Computed values

ordered GaTe₀.₂₅Se₀.₂₅S₀.₅ (#8) was studied in AM05 (remark: doubtful: it includes the strain energy of another functional's geometry), where its energy relative to the Fmm2 order equals -2.877 meV/atom.